rhombohedral Bi2CuKO6 [R32]; r²SCAN (remark: doubtful); DOS within ~0.4 eV of E_F: 0.355 states/eV per atom; spin polarization near the Fermi level: -36.34 %
trigonal ordered ZnS0.5Se0.5 [P3m1], (11-20) surface, 9.9 Å film; HSE06@PBE; ionisation energy: 6.6 eV
ordered In0.5Ga0.5S0.5Se0.5, sheet; GGA-PBE; unit-cell parameter a: 3.865 angstrom; vertical distance between the top and bottom atoms: 5.018 angstrom
monoclinic NiTi3Si4 [Pm], neutral Si vacancy defect (next to 2 Ni, 2 Si and 5 Ti), 32-atom cell; LDA (remark: doubtful: the average over energy may be far from the value at the Fermi level itself, and can even change the other way); DOS within ~0.4 eV of E_F: 0.577 states/eV per atom